Q: What does LAK on r2SCAN geometries give for an O atom (bonded to 2 In and 1 Ga; 3.88 Å from the defect) at interstitial H (charge -1; as a hydroxyl; nearest metals Ga at 2.4 Å, In at 2.5 Å, Zn at 2.6 Å, In at 2.7 Å and Zn at 2.7 Å) in a-InGaZnO4 model prepared by cooling at 270 K/ps (remark: such values missed their lab check; a learned potential made the glass; it may ionize in a larger cell; metals trap two of the electrons, and in HSE06 such forms are almost never as stable as charge +1; includes a lasting rearrangement of the glass)?
A: The ¹⁷O NMR quadrupolar coupling parameter C_Q is 4.97 MHz.